Ca3ZnO4 [Pm-3m] by PET-OMAD-S (machine-learned potential) (remark: doubtful: the cell and its end members may not have kept one structure) -> CaO–ZnO mixing energy (Fm-3m endmembers as reference) 61.62 meV atom⁻¹